Computed values

formula, space group, case, method, remark, result
trigonal CdBiSb, "P3m1, No. 156", -, PBEsol, -, elastic stiffness coefficient c33 57.27 GPa; elastic stiffness coefficient c44 30.47 GPa; polycrystalline Poisson's ratio ν (Hill average) 0.328; longitudinal sound speed in the polycrystalline material 2.872 km/s; transverse wave speed cT in a polycrystalline solid 1.454 km/s; Debye temperature from elastic constants 158.7 K
full-Heusler FeCo₂Ga, -, "substitutional Rh on the Fe site, on 1 of 8 sublattice sites", r2SCAN, -, average DOS within approximately ±0.4 eV of the Fermi level 0.477 states/eV per atom; spin polarisation near the Fermi level -26.05 %; total magnetic moment per cell 40.27 μB; largest on-site spin moment 2.904 μB
orthorhombic BaPb₃V₂O₈, "Amm2, No. 38", -, PBEsol, -, net magnetic moment μ 0.12 μ_B/atom
trigonal TlCoBiCl₆, "P312, No. 149", "substitutional S on the Cl site, on 1 of 18 sublattice sites", HSE06, -, calculated largest gap near EF 1.852 eV; calculated occupied-unoccupied gap 1.691 eV; total magnetic moment per cell 10 μB; largest on-site spin moment 2.734 μB
NdCo2P2, I4/mmm, -, PBEsol, -, mean atomic volume 14.0 Å³/atom
rhombohedral HfZrSnSe₆, "R3, No. 146", "nanosheet, N = 2 layers", PBEsol, -, E_vac − E_CBM 5.71 eV
tetragonal dizirconium silicide (Zr₂Si), "I4/mmm, No. 139", "(100) face, 9.7 Å thick film", rVV10, doubtful: it includes the strain energy of another functional's geometry, γ_surf 1.95 J/m^2
orthorhombic VMo₂, "Cmcm, No. 63", -, r2SCAN, -, average DOS within approximately ±0.2 eV of the Fermi level 0.511 states/eV per atom
cubic LiTaIrAl, "F-43m, No. 216", "(110) face, 6.5 Å thick film", PBEsol, -, γ_surf 2.48 J/m^2
triclinic In₃N₂P, "P1, No. 1", "neutral In self-interstitial, vs. pure elements, 24 atoms/cell", vdW-DF3-opt2, -, formation energy 3.30 eV
triclinic Sn₃SbBi₃, "P-1, No. 2", "neutral Bi self-interstitial, vs. pure elements, 28 atoms/cell", BEEF-vdW, doubtful: it includes the strain energy of another functional's geometry, formation energy 1.76 eV
Hf3ZrPd2, P4mm, "(110) surface, 6.9 Å film", SCAN+rVV10, -, work function φ 3.97 eV
monoclinic Sr₂ZnAl₃, "Cm, No. 8", "substitutional Ca on the Sr site (site 2 of 2), on 1 of 8 sublattice sites", HSE06, -, average DOS within approximately ±0.4 eV of the Fermi level 0.357 states/eV per atom
tetragonal Cs₂KMoBr₄Cl₂, "I4/mmm, No. 139", -, HSE06, -, mean atomic volume 36.2 Å³/atom
monoclinic Zn₂Ga₃In₃, "C2/m, No. 12", -, PBEsol, -, mean atomic volume 19.8 Å³/atom
monoclinic La₂Zn₅Sn, "P2₁/m, No. 11", -, vdW-DF2, -, average DOS within approximately ±0.4 eV of the Fermi level 0.500 states/eV per atom